Relaxed structures from a DFT study of Mg on B's site next to interstitial H in BN (P63/mmc); at the measured lattice

They can include metastable forms, forms that only their symmetry keeps from distorting, and reference structures, such as a clean host or a free molecule. Many lattices were held, and may come from another functional. Learned potentials proposed many of the starting structures, and made any amorphous part.

A supercell with the defect (47 B, 1 H, 1 Mg and 48 N atoms, charge +1, net moment 1 μB), relaxed in r2SCAN:
97
Lattice="7.512 0 6.661 -7.512 0 6.661 0 -8.6741 -6.661" pbc="T T T"
N -1.24 -7.938 -4.985
B 0.015 -7.221 -4.988
B -3.765 -7.942 -1.662
B -1.264 -7.939 -1.665
B 1.237 -7.942 -1.664
N -2.515 -7.219 -1.67
N -0.012 -7.219 -1.67
B -2.515 -5.775 -1.679
B -0.013 -5.775 -1.682
N 1.24 -5.052 -1.672
N -1.263 -5.049 -1.688
N -0.01 -2.882 -1.708
B 3.736 -7.949 -1.63
N 2.491 -7.221 -1.646
B 2.482 -5.779 -1.635
H -1.245 -4.369 0.862
N -1.238 -3.491 1.375
N -3.737 -3.61 1.545
N 1.26 -3.609 1.528
B -2.522 -2.831 1.482
B 0.043 -2.831 1.475
N -3.756 -7.976 1.643
N -1.239 -7.97 1.65
N 1.277 -7.975 1.649
B -4.995 -7.23 1.64
B 2.518 -7.23 1.648
N -5.008 -5.784 1.599
N 2.53 -5.783 1.606
B -3.751 -5.069 1.596
B 1.28 -5.063 1.6
B 3.777 -5.056 1.638
N 3.768 -3.615 1.638
B 2.52 -2.891 1.599
N 2.513 -1.451 1.634
N -2.501 -1.413 1.617
N 0.021 -1.413 1.617
B -1.239 -0.699 1.634
B 1.277 -0.705 1.648
N -6.246 -7.942 1.666
N 3.767 -7.941 1.669
B -2.505 -7.256 1.672
B 0.023 -7.263 1.681
B 5.021 -7.22 1.674
N 5.023 -5.778 1.665
N 0.109 -5.851 1.831
N -2.572 -5.848 1.786
Mg -1.258 -4.914 2.922
B 6.248 -3.604 4.945
B 1.248 -7.949 5.034
N 2.494 -7.221 5.017
B 2.502 -5.779 5.029
N -1.263 -5.051 5.039
N 3.746 -5.052 4.99
B -6.273 -3.607 4.975
B 3.745 -3.607 4.976
N -5.018 -2.884 4.996
N 2.491 -2.884 4.997
N 4.996 -2.882 4.953
B -5.018 -1.437 4.993
B -2.517 -1.426 5.024
B -0.011 -1.426 5.023
B 2.49 -1.437 4.992
B 4.994 -1.438 4.977
N -3.766 -0.714 4.998
N -1.263 -0.714 5.011
N 1.24 -0.714 4.997
N 3.743 -0.716 4.993
N 6.249 -0.715 5.002
B -1.264 -7.951 5.065
N -2.517 -7.224 5.088
N -0.009 -7.224 5.088
B -2.543 -5.793 5.118
B 0.015 -5.793 5.12
N -3.77 -5.053 5.073
N 1.243 -5.053 5.076
B -3.777 -3.605 5.052
B -1.264 -3.576 5.134
B 1.249 -3.605 5.055
N -2.515 -2.883 5.062
N -0.011 -2.882 5.062
N 0.011 -5.778 8.327
B -1.237 -5.058 8.336
B 1.261 -5.058 8.299
N -1.239 -3.617 8.32
N 1.267 -3.615 8.303
B -2.49 -2.894 8.319
B 0.015 -2.895 8.321
B 2.518 -2.892 8.269
N -2.492 -1.455 8.315
N 0.015 -1.455 8.316
N 2.521 -1.451 8.295
B -3.745 -0.739 8.308
B -1.238 -0.735 8.312
B 1.268 -0.74 8.31
B 3.758 -0.706 8.31
B -0.01 -1.438 11.639
N 1.243 -0.716 11.657

A supercell with the defect (47 B, 1 H, 1 Mg and 48 N atoms, charge +1, net moment 1 μB), relaxed in HSE06:
97
Lattice="7.512 0 6.661 -7.512 0 6.661 0 -8.6741 -6.661" pbc="T T T"
N -1.244 -7.938 -4.988
B 0.012 -7.221 -4.992
B -3.764 -7.942 -1.662
B -1.264 -7.939 -1.663
B 1.238 -7.942 -1.661
N -2.514 -7.219 -1.67
N -0.011 -7.219 -1.665
B -2.514 -5.775 -1.672
B -0.013 -5.775 -1.679
N 1.241 -5.052 -1.667
N -1.262 -5.049 -1.681
N -0.009 -2.882 -1.699
B 3.736 -7.949 -1.63
N 2.492 -7.22 -1.643
B 2.483 -5.779 -1.636
H -1.279 -4.362 0.879
N -1.239 -3.488 1.397
N 1.259 -3.607 1.522
B -2.528 -2.831 1.507
B 0.039 -2.828 1.483
N -3.762 -7.976 1.626
N -1.244 -7.97 1.642
B -4.999 -7.229 1.631
B -2.516 -7.246 1.646
N -5.013 -5.785 1.599
N 2.529 -5.781 1.618
B -3.749 -5.082 1.596
B 1.294 -5.051 1.601
B 3.779 -5.053 1.641
N -3.739 -3.612 1.571
N 3.766 -3.613 1.632
B 2.52 -2.887 1.592
N -2.505 -1.411 1.629
N 0.018 -1.412 1.619
N 2.51 -1.45 1.626
B -1.243 -0.699 1.639
B 1.273 -0.703 1.643
N 1.274 -7.976 1.66
N -6.251 -7.942 1.66
N 3.763 -7.94 1.672
B 0.017 -7.282 1.68
B 2.516 -7.23 1.657
B 5.018 -7.22 1.673
N -2.556 -5.842 1.71
N 5.021 -5.778 1.662
N 0.129 -5.86 1.864
Mg -1.309 -4.937 2.914
B 1.249 -7.948 5.03
N 2.495 -7.22 5.013
B 2.503 -5.778 5.028
N -1.263 -5.05 5.027
N 3.747 -5.051 4.993
B -6.272 -3.606 4.98
B -3.775 -3.604 5.047
B 3.746 -3.607 4.983
B 6.249 -3.604 4.954
N -5.017 -2.884 4.998
N 2.492 -2.884 5.001
N 4.997 -2.882 4.963
B -5.017 -1.436 4.994
B -2.516 -1.426 5.021
B -0.011 -1.426 5.024
B 2.491 -1.437 4.997
B 4.995 -1.437 4.983
N -3.765 -0.714 4.997
N -1.262 -0.713 5.011
N 1.24 -0.714 5.001
N 3.743 -0.715 4.998
N 6.25 -0.714 5.003
B -1.263 -7.951 5.059
N -2.517 -7.223 5.082
N -0.009 -7.223 5.075
B -2.543 -5.793 5.113
B 0.016 -5.792 5.107
N -3.769 -5.053 5.068
N 1.244 -5.052 5.066
B -1.263 -3.575 5.124
B 1.249 -3.604 5.052
N -2.514 -2.882 5.054
N -0.011 -2.882 5.06
N 0.007 -5.779 8.321
B -1.239 -5.057 8.332
B 1.26 -5.06 8.297
N -1.241 -3.616 8.317
N 1.265 -3.615 8.307
B -2.491 -2.892 8.313
B 0.014 -2.896 8.321
B 2.517 -2.896 8.286
N -2.495 -1.455 8.306
N 0.012 -1.455 8.317
N 2.518 -1.452 8.309
B -3.748 -0.736 8.296
B -1.242 -0.736 8.307
B 1.266 -0.744 8.318
B 3.754 -0.706 8.319
B -0.01 -1.437 11.643
N 1.244 -0.715 11.657

A supercell with the defect (47 B, 1 H, 1 Mg and 48 N atoms, charge +1, net moment 1 μB), relaxed in PBEsol:
97
Lattice="7.512 0 6.661 -7.512 0 6.661 0 -8.6741 -6.661" pbc="T T T"
N -1.234 -7.94 -4.994
B 0.021 -7.223 -4.993
B -3.771 -7.941 -1.658
B -1.27 -7.938 -1.664
B 1.232 -7.941 -1.663
N -2.52 -7.218 -1.67
N -0.017 -7.218 -1.672
B -2.52 -5.774 -1.682
B -0.019 -5.774 -1.684
N 1.235 -5.05 -1.673
N -1.269 -5.048 -1.692
N -0.015 -2.881 -1.711
B 3.731 -7.948 -1.627
N 2.486 -7.219 -1.643
B 2.478 -5.777 -1.63
H -1.235 -4.412 0.864
N -1.232 -3.499 1.344
N -3.732 -3.611 1.528
N 1.267 -3.611 1.517
B -2.513 -2.838 1.458
B 0.048 -2.838 1.455
N -3.749 -7.975 1.649
N 1.282 -7.974 1.648
B -4.988 -7.231 1.638
B 2.523 -7.23 1.641
N -5.001 -5.784 1.591
N 2.536 -5.785 1.594
B -3.745 -5.067 1.593
B 1.281 -5.067 1.596
B 3.782 -5.058 1.628
N 3.774 -3.616 1.632
B 2.525 -2.893 1.591
N 2.519 -1.452 1.627
N -2.494 -1.417 1.598
N 0.026 -1.417 1.601
B -1.232 -0.703 1.619
B 1.282 -0.708 1.639
N -1.233 -7.968 1.668
N -6.24 -7.943 1.66
N 3.773 -7.943 1.661
B -2.496 -7.254 1.69
B 0.029 -7.256 1.693
B 5.027 -7.222 1.665
N 5.029 -5.78 1.658
N -2.567 -5.843 1.81
N 0.107 -5.844 1.832
Mg -1.241 -4.895 2.939
B 6.243 -3.603 4.942
N 4.99 -2.881 4.95
B 1.242 -7.947 5.042
N 2.489 -7.219 5.024
B 2.496 -5.777 5.036
N 3.74 -5.05 4.991
B -6.278 -3.606 4.975
B 3.739 -3.606 4.977
N -5.023 -2.883 5
N 2.486 -2.883 5.001
B -5.024 -1.436 4.997
B -2.522 -1.425 5.032
B -0.017 -1.425 5.029
B 2.485 -1.436 4.994
B 4.989 -1.436 4.976
N -3.772 -0.713 5.003
N -1.269 -0.712 5.017
N 1.234 -0.713 4.998
N 3.737 -0.714 4.993
N 6.243 -0.713 5.003
B -1.27 -7.95 5.071
N -2.523 -7.223 5.094
N -0.015 -7.223 5.098
B -2.547 -5.79 5.129
B 0.008 -5.791 5.136
N -3.775 -5.051 5.082
N 1.238 -5.051 5.088
N -1.268 -5.049 5.065
B -3.782 -3.604 5.062
B 1.243 -3.603 5.065
N -2.521 -2.881 5.075
N -0.017 -2.881 5.075
B -1.27 -3.576 5.153
N 0.017 -5.78 8.324
B -1.232 -5.059 8.332
B 1.267 -5.059 8.293
N -1.233 -3.617 8.319
N 1.273 -3.615 8.295
B -2.485 -2.895 8.319
B 0.021 -2.895 8.318
B 2.524 -2.892 8.255
N -2.486 -1.455 8.32
N 0.02 -1.455 8.318
N 2.526 -1.451 8.282
B -3.738 -0.739 8.31
B -1.232 -0.733 8.322
B 1.274 -0.739 8.306
B 3.765 -0.709 8.296
B -0.016 -1.436 11.64
N 1.237 -0.714 11.66

A supercell with the defect (47 B, 1 H, 1 Mg and 48 N atoms, charge +1, net moment 1 μB), relaxed in RPBE:
97
Lattice="7.512 0 6.661 -7.512 0 6.661 0 -8.6741 -6.661" pbc="T T T"
N -1.238 -7.94 -4.969
B 0.016 -7.222 -4.973
B -3.766 -7.943 -1.666
B -1.265 -7.94 -1.667
B 1.236 -7.943 -1.669
N -2.516 -7.22 -1.671
N -0.013 -7.22 -1.672
B -2.516 -5.776 -1.687
B -0.014 -5.776 -1.689
N -1.264 -5.05 -1.699
N 1.239 -5.052 -1.684
N -0.011 -2.883 -1.733
B 3.735 -7.95 -1.63
N 2.49 -7.221 -1.648
B 2.482 -5.779 -1.637
H -1.239 -4.395 0.84
N -1.237 -3.497 1.325
N -3.736 -3.611 1.532
N 1.262 -3.611 1.519
B -2.518 -2.837 1.459
B 0.044 -2.837 1.455
N -5.005 -5.784 1.6
N 2.531 -5.784 1.604
B -3.748 -5.067 1.601
B 1.277 -5.066 1.604
B 3.777 -5.057 1.642
N 3.769 -3.615 1.643
B 2.52 -2.892 1.599
N 2.515 -1.451 1.637
N -2.498 -1.418 1.618
N 0.022 -1.418 1.62
B -1.237 -0.703 1.641
N -3.753 -7.973 1.654
N -1.238 -7.965 1.665
N 1.277 -7.972 1.654
N -6.245 -7.943 1.679
N 3.768 -7.943 1.682
B -2.5 -7.251 1.695
B 0.024 -7.253 1.698
B -4.993 -7.23 1.65
B 2.519 -7.229 1.655
B 5.022 -7.222 1.688
N 5.025 -5.779 1.677
B 6.276 -5.059 1.686
B 1.277 -0.708 1.656
N -2.569 -5.84 1.823
N 0.101 -5.841 1.849
Mg -1.246 -4.875 2.946
B 6.247 -3.605 4.924
N 4.994 -2.883 4.928
B 1.247 -7.95 5.035
N 2.493 -7.221 5.016
B 2.5 -5.779 5.028
N 3.745 -5.052 4.979
B -6.274 -3.607 4.957
B -3.778 -3.606 5.049
B 3.744 -3.607 4.958
N -5.019 -2.885 4.979
N 2.49 -2.885 4.98
B -5.019 -1.438 4.98
B -2.518 -1.427 5.017
B -0.012 -1.427 5.015
B 2.489 -1.438 4.977
B 4.993 -1.438 4.96
N -3.767 -0.715 4.989
N -1.264 -0.714 5.006
N 1.239 -0.715 4.986
N 3.742 -0.716 4.98
N 6.248 -0.715 4.992
B -1.266 -7.952 5.071
N -2.519 -7.225 5.1
N -0.01 -7.225 5.102
B -2.544 -5.793 5.134
B 0.014 -5.794 5.138
N -3.771 -5.053 5.078
N -1.264 -5.052 5.074
N 1.242 -5.053 5.081
B 1.248 -3.606 5.051
N -2.517 -2.883 5.061
N -0.012 -2.883 5.06
B -1.265 -3.577 5.15
N 0.013 -5.779 8.341
B 1.263 -5.058 8.304
N -1.237 -3.616 8.326
N 1.269 -3.614 8.305
B -2.489 -2.894 8.325
B 0.016 -2.894 8.324
B 2.519 -2.892 8.264
N -2.49 -1.453 8.321
N 0.015 -1.453 8.319
N 2.521 -1.45 8.293
B -3.743 -0.737 8.315
B -1.237 -0.731 8.32
B 1.269 -0.737 8.312
B 3.76 -0.709 8.315
B -0.012 -1.438 11.623
N 1.242 -0.716 11.646
